HSE06 hybrid DFT gives SiGeO4 [No. 20] (remark: doubtful: it includes the strain energy of another functional's geometry) a ΔH_mix relative to SiO2 (P41212) and GeO2 (P41212) of 10.73 meV/atom.